SnPtS4 in Imma by PET-MAD-S 1.6 (machine-learned potential) -> energy of formation -0.5 eV per atom
TiAgCl6 in P-1, triclinic by GGA-PBEsol -> energy of formation -1.1 eV per atom
AlGaV2O8 in Cm by r²SCAN -> energy of formation -2.6 eV per atom
NiCuSb2 in P-3m1, trigonal by WC -> energy of formation 0.0 eV per atom
Ba2Al3InSe4Te4 in Pm, monoclinic by PET-MAD-S 1.6 (machine-learned potential) -> energy of formation -1.2 eV per atom
Ga3Al2N4P in R3m by r2SCAN+D3(BJ) -> energy of formation -0.8 eV per atom
MgGeO3 in P2_1/m, monoclinic by r2SCAN+rVV10 -> energy of formation -2.4 eV per atom [measured: MgGeO3 (phase not stated): formation enthalpy = -1208.3 kJ/mol (298 K)]
Ta3Ru in Pm-3n, cubic by vdW-DF-cx -> energy of formation -0.2 eV per atom
Cs3RbO4 in C2, monoclinic by GAM (remark: doubtful: it includes the strain energy of another functional's geometry) -> energy of formation -0.8 eV per atom
YZrAg4 in Cmmm, orthorhombic by r2SCAN-L (remark: doubtful: it includes the strain energy of another functional's geometry) -> energy of formation -0.1 eV per atom
CsRb2KI4 in Cmmm, orthorhombic by r²SCAN -> energy of formation -1.9 eV per atom
Y2Sc2AlN5 in R3m, rhombohedral by rev-vdW-DF2 (remark: doubtful: it includes the strain energy of another functional's geometry) -> energy of formation -1.8 eV per atom
MgPd2Zn in P4/mmm, tetragonal by HSE06 -> energy of formation -0.8 eV per atom
CdWN2 in P6_3mc, hexagonal by HSE06 -> energy of formation 0.0 eV per atom
TiTaRe2 in Pmmm, orthorhombic by LDA -> energy of formation -0.3 eV per atom
Hg3ZnSe3Te in Pm, monoclinic by r2SCAN+SOC -> energy of formation -0.4 eV per atom